Simulation summary

When diffusion of the pair of substitutional Ge and a vacancy on Si sites along the Σ5 (001) twist grain boundary in diamond-cubic Si (charge state of the defect: 0) is calculated with HSE06 (remark: not checked against measurements), the segregation energy relative to the same defect in bulk Si (negative = favorable) is -2.55 eV.